{"compound": "C15 LuRh2", "space_group": "Fd-3m", "system": "Ru substituting for Rh, 1 in 16", "method": "hybrid DFT (HSE06)", "remark": "doubtful: it includes the strain energy of another functional's geometry", "substitution energy [eV]": 0.78}
{"compound": "Y2V2O7", "space_group": "C2/m, #12", "system": "Cl(O) (site 3 of 3), 1 in 21", "method": "DFT (r2SCAN)", "net spin moment of the cell [μB]": 7, "largest spin moment on one atom [μB]": 1.278}
{"compound": "CrIr2Rh", "space_group": "P4/mmm", "system": "neutral Ir-on-Cr antisite, 32-atom cell, from the pure elements", "method": "MACE-MPA-0 (machine-learned potential)", "defect formation energy [eV]": 0.96}
{"compound": "Fe4Co4PtNi", "space_group": "Amm2", "system": "(010) surface, 3.6 Å film", "method": "DFT-PBEsol", "mean distance to the nearest neighbour [Å]": 2.389, "distance between the film's outermost nuclei [Å]": 2.184, "shortest distance between two atoms [Å]": 2.325}
{"compound": "(100)-oriented alpha-cristobalite GeO2 surface", "space_group": "P41212, #92", "system": "12.5 Å film", "method": "sX-LDA", "calculated smallest direct gap [eV]": 4.983, "measured": "bulk GeO2 (rutile, P42/mnm): band gap = 4.68 eV"}
{"compound": "BiAl3O6", "space_group": "C2", "method": "HSE06@PBE", "calculated band gap [eV]": 4.88}
{"compound": "(100)-oriented MnZrS3 surface", "space_group": "P21/m, #11", "system": "13.9 Å film", "method": "optB86b-vdW", "remark": "doubtful: it includes the strain energy of another functional's geometry", "surface energy [J/m2]": 0.99}
{"compound": "C15 Laves phase TaV2", "system": "Hf(V), 1 in 16", "method": "DFT (r2SCAN)", "lattice constant a [Å]": 7.158, "mean distance from the doped site to its 6 nearest neighbours [Å]": 2.636, "change in volume per atom [%]": 2.091}
{"compound": "reidite (ZrSiO4)", "system": "Se(Si), 1 in 4", "method": "r2SCAN+D3(BJ)-ATM", "substitution energy [eV]": 8.59}
{"compound": "NiB", "space_group": "Cmcm", "system": "S substituting for B, 1 in 12", "method": "PBEsol+U", "density of states within about 0.4 eV of the Fermi level [states/eV per atom]": 0.331}
{"compound": "InGa5TeSe5", "system": "In(Ga)^{×} (site 1 of 5) in a sheet, 36-atom cell", "method": "DFT (LDA)", "ionization energy [eV]": 5.63}
{"compound": "(110)-oriented RbKS surface", "space_group": "Pnma, #62", "system": "10.6 Å film", "method": "rVV10", "remark": "doubtful: it includes the strain energy of another functional's geometry", "surface energy [J/m2]": 0.42}
{"compound": "TaW6Mo", "space_group": "Cmmm, #65", "method": "DFT (LDA)", "density of states within about 0.4 eV of the Fermi level [states/eV per atom]": 0.426}
{"compound": "Ca2Bi2O7", "space_group": "Imma, #74", "method": "SOGGA11", "volume [Å³/atom]": 14.9}
{"compound": "HfNb2V3N6", "space_group": "P3m1", "system": "Zr substituting for Nb (site 2 of 2), 1 in 8", "method": "DFT-PBEsol", "density of states within about 0.4 eV of the Fermi level [states/eV per atom]": 0.401}
{"compound": "GeSb4STe6", "space_group": "P-3m1, #164", "system": "Pb(Sb) (next to 6 Te), 1 in 12", "method": "r2SCAN+rVV10+SOC", "remark": "doubtful: it includes the strain energy of another functional's geometry", "substitution energy [eV]": -0.31}